When the (11-20) surface of SrAuAs (P-6m2) (6.7 Å film) is calculated with optPBE-vdW, the electronic density of states near the Fermi level (within about 0.2 eV) is 0.212 states/eV per atom.
When hexagonal V₄C₃Si (P6₃/mmc, #194) is calculated with SevenNet-l3i5 (machine-learned potential), the formation energy per atom is -0.56 eV atom⁻¹.
We ran GGA-PBEsol on the (010) surface of MgZn3S4 (Cm) (5.8 Å film) and found that its ionisation energy is 6.19 eV.
When hexagonal CaZnSn(101̄0) surface (P6₃mc, #186) (16.0 Å thick film) is calculated with HSE, the calculated bandgap is 0.00 eV.